Computed values

DFT (r2SCAN) run on Sc2HfIn3 (P4/mmm), (110) surface, 6.7 Å film finished: surface energy γ = 1.16 J/m2